gaseous H2CS⁻, doublet, anion of: thioformaldehyde; ωB97X-D3(BJ); r(C-S) 1.703 Å; center–ligand internuclear distance R(C–H) 1.089 Å; angle between two C–H bonds 117 °; bond angle ∠(H–C–S) 122 °
gaseous HCS, name: thioformyl radical; ωB97X-D3(BJ); r(C-S) 1.549 Å; r(C-H) 1.090 Å; bond angle ∠(H–C–S) 133 °